r2SCAN meta-GGA gives Hf$_3$SiC (Cmcm) a mean interband ε2 from 800 to 2500 nm of 20. r2SCAN meta-GGA predicts that Y$_2$Mg$_2$Ag (I4/mmm) has a states at the Fermi level of 0.55 per eV per atom. r2SCAN meta-GGA gives ScMnRuAl (F$\bar{4}$3m) a gap slope with pressure of 0.6 meV/GPa, a calculated gap slope with log volume of -0.07 eV, a calculated least direct gap slope with log volume of -0.36 eV, a log moment slope with log volume of 0.76 and a hydrostatic bulk modulus of 134 GPa. r2SCAN meta-GGA predicts that TiNi$_4$Cu (F$\bar{4}$3m) has a colour CIELAB (L*) of 82, a colour CIELAB (a*) of 3, a colour CIELAB (b*) of -1 and a colour CIELAB (C*) of 3. r2SCAN meta-GGA predicts that YSc4Pt5 (P4/mmm) has a permittivity at 633 nm (ε1) of -6.5 and a permittivity at 633 nm (ε2) of 8.2. r²SCAN+rVV10 gives CsNaAg$_2$Po$_2$ (P$\bar{3}$m1) a states at Fermi level with spin-orbit coupling of 0.002 per eV per atom. r2SCAN meta-GGA gives Ba$_4$PtAg$_3$ (Pmm2) an energy of formation of -0.41 eV/atom. r2SCAN meta-GGA gives CaAu$_2$Al$_5$ (Immm) a mean Bader charge (Ca) of 1.43 e, a mean Bader charge (Au) of -3.50 e and a mean Bader charge (Al) of 1.11 e. r²SCAN+rVV10 predicts that MnAuTe$_4$ (P2/m) has a states at the Fermi level per eV per atom of its element (Mn 3d) of 0.24, a states at the Fermi level per eV per atom of its element (Au 5d) of 0.051, a states at the Fermi level per eV per atom of its element (Te 5s) of 0.008 and a states at the Fermi level per eV per atom of its element (Te 5p) of 0.35. r2SCAN meta-GGA predicts that Ti6TaSn (Amm2) has a states at Fermi level with spin-orbit coupling of 1.06 per eV per atom. r²SCAN+U shifted to the HSE06 gap gives Li$_2$FeTiO$_4$ (Cc) a calculated onset above band gap of 0.71 eV, an onset of direct absorption at 10 per μm of 2.24 eV, a direct absorption at 589 nm of 0.17 per μm and an efficiency of an ideal solar cell 0.5 μm thick by direct absorption of 12.3 %. r²SCAN+rVV10 predicts that C$_{26}$H$_{36}$N$_4$O$_8$Zn (P$\bar{1}$) has a nearest neighbours (H–O) of 0.98 Å, a nearest neighbours (N–H) of 1.02 Å, a nearest neighbours (H–C) of 1.08 Å, a nearest neighbours (C–O) of 1.26 Å, a nearest neighbours (N–C) of 1.33 Å and a nearest neighbours (C–C) of 1.39 Å. r2SCAN meta-GGA predicts that Rb$_2$PtO$_2$ (I4/mmm) has a field gradient Vzz (Rb) of 2.01 ×10²¹ V/m², a field gradient's asymmetry (Rb) of 0.01, a quadrupole coupling size (Rb) of 6.49 MHz, a highest NQR line (Rb) of 3.25 MHz, a field gradient Vzz (O) of -0.26 ×10²¹ V/m² and a field gradient's asymmetry (O) of 0.02. r2SCAN meta-GGA predicts that LaCoAg (C2/m) has a calculated band gap of 0.00 eV. r2SCAN meta-GGA gives Sc2Hf2N3 (C2/m) a mean interband ε2 from 800 to 2500 nm of 24. r²SCAN+rVV10 predicts that B2 USb has a mean Bader basin volume (U) of 23.6 Å³ and a mean Bader basin volume (Sb) of 28.7 Å³. r2SCAN meta-GGA predicts that ZrRuGa (P$\bar{6}$2m) has a quadrupole coupling size (Ru) of 89.5 MHz and a highest NQR line (Ru) of 26.9 MHz. r2SCAN meta-GGA gives ZrNiRhIn (F$\bar{4}$3m) a plasma frequency of 2.12 eV, a rms Fermi velocity of 2.69 ×10⁵ m/s and a resistivity times mean free path of 31.4 ×10⁻¹⁶ Ω m². r2SCAN meta-GGA gives BaCuAuSn$_2$ (I$\bar{4}$m2) an energy of formation of -0.47 eV/atom. HSE06 hybrid DFT gives PbTe$_3$ (P4/nmm) a calculated band gap with spin-orbit coupling of 0.00 eV. r2SCAN meta-GGA gives RbLiHfS$_3$ (Cmcm) a gap slope with pressure of -23.6 meV/GPa, a calculated gap slope with log volume of 0.83 eV, a calculated least direct gap slope with log volume of 0.85 eV and a hydrostatic bulk modulus of 35.1 GPa. r2SCAN meta-GGA gives NaEuMnH$_6$ (F$\bar{4}$3m) an electron density of states mass of 1.3 m_e, an effective density of conduction states at 300 K of 3.5e+19 per cm³, a distance to the next conduction band of its spin of 0.57 eV, a distance to the conduction bottom of the other spin of 0.66 eV, a hole density of states mass of 34 m_e and an effective density of valence states at 300 K of 4.9e+21 per cm³. r²SCAN+rVV10 predicts that LaY$_2$Te$_3$ (P$\bar{3}$m1) has a states at Fermi level with spin-orbit coupling of 0.58 per eV per atom. r²SCAN+rVV10 gives C$_{10}$H$_6$Cl$_4$CuI$_2$N$_2$ (C2/m) a nearest neighbours (C–H) of 1.08 Å, a nearest neighbours (C–N) of 1.34 Å, a nearest neighbours (C–C) of 1.38 Å, a nearest neighbours (C–Cl) of 1.71 Å, a nearest neighbours (Cu–N) of 2.03 Å and a nearest neighbours (C–I) of 2.09 Å.